First-principles data

Sc5CCl8 (space group C2/m) was studied in DFT (r2SCAN), where its width of the photon-energy range with hyperbolic dispersion equals 0.54 eV and its average interband ε₂ between 800 and 2500 nm equals 2.9. Sc3Au4Zn2 (space group Amm2, orthorhombic) was studied in DFT (r2SCAN), where its width of the photon-energy range with hyperbolic dispersion equals 0.00 eV and its average interband ε₂ between 800 and 2500 nm equals 37. BaRh5Si3 (space group Cmcm) was studied in DFT (r2SCAN), where its width of the photon-energy range with hyperbolic dispersion equals 0.00 eV and its average interband ε₂ between 800 and 2500 nm equals 42. CaIn4 (space group Imma) was studied in DFT (r2SCAN), where its width of the photon-energy range with hyperbolic dispersion equals 0.00 eV and its average interband ε₂ between 800 and 2500 nm equals 69. Within DFT (r2SCAN), Sc5ZrAu4 (space group P4/mmm) is found to have a width of the photon-energy range with hyperbolic dispersion of 0.00 eV and an average interband ε₂ between 800 and 2500 nm of 32. Hf4NiPd (space group P4/mcc) was studied in DFT (r2SCAN), where its width of the photon-energy range with hyperbolic dispersion equals 0.00 eV and its average interband ε₂ between 800 and 2500 nm equals 67. Within DFT (r2SCAN), ZrNiZn5 (space group P4/mmm, tetragonal) is found to have a width of the photon-energy range with hyperbolic dispersion of 0.00 eV and an average interband ε₂ between 800 and 2500 nm of 30. Within DFT (r2SCAN), Zr2RuAu (space group P4/mmm) is found to have a width of the photon-energy range with hyperbolic dispersion of 0.00 eV and an average interband ε₂ between 800 and 2500 nm of 36. Y5Ag2Sb (space group I4/mcm, tetragonal) was studied in DFT (r2SCAN), where its width of the photon-energy range with hyperbolic dispersion equals 0.00 eV and its average interband ε₂ between 800 and 2500 nm equals 37. Within DFT (r2SCAN), ordered LaGe1.5Si0.5 (space group Fmmm, orthorhombic) is found to have a width of the photon-energy range with hyperbolic dispersion of 0.00 eV and an average interband ε₂ between 800 and 2500 nm of 35. Within DFT (r2SCAN), Mg2Rh5InSi2 (space group P4/mbm, tetragonal) is found to have a width of the photon-energy range with hyperbolic dispersion of 0.00 eV and an average interband ε₂ between 800 and 2500 nm of 33. ordered Ba0.5Sr0.5Au5 (space group Pmmm, orthorhombic) was studied in DFT (r2SCAN), where its width of the photon-energy range with hyperbolic dispersion equals 0.00 eV and its average interband ε₂ between 800 and 2500 nm equals 17. Within DFT (r2SCAN), Ca2MgRh4Ge3 (space group P-4m2, tetragonal) is found to have a width of the photon-energy range with hyperbolic dispersion of 0.00 eV and an average interband ε₂ between 800 and 2500 nm of 39. Within DFT (r2SCAN), Pd8Pt2Ge (space group C2/m, monoclinic) is found to have a width of the photon-energy range with hyperbolic dispersion of 0.00 eV and an average interband ε₂ between 800 and 2500 nm of 69. Ba2Rh5Sn4 (space group Fmmm, orthorhombic) was studied in DFT (r2SCAN), where its width of the photon-energy range with hyperbolic dispersion equals 0.00 eV and its average interband ε₂ between 800 and 2500 nm equals 33. CaPdGa4 (space group Pmma, orthorhombic) was studied in DFT (r2SCAN), where its width of the photon-energy range with hyperbolic dispersion equals 0.00 eV and its average interband ε₂ between 800 and 2500 nm equals 38.